Simulation summary

Cu$_2$MoO$_4$ (Fd$\bar{3}$m), holes | r2SCAN with spin–orbit coupling (remark: The undoped crystal's own electrons and holes change the coefficient by 10 μV/K or more up to 10¹⁸ per cm³ at 600 K and up to 10²⁰ at 900 K, and the second set's often at heavier doping and lower temperature too. Those values, of which some even have their sign reversed, hang on the gap, and on giving electrons and holes the same relaxation time. r2SCAN usually makes a gap too narrow. HSE06 gives these bands a gap of 1.94 eV) | Seebeck coefficient at 300 K (doping 1e+18 per cm³) 773 μV/K | Seebeck coefficient at 300 K (doping 1e+19 per cm³) 575 μV/K | Seebeck coefficient at 300 K (doping 1e+20 per cm³) 381 μV/K | Seebeck coefficient at 300 K (doping 1e+21 per cm³) 203 μV/K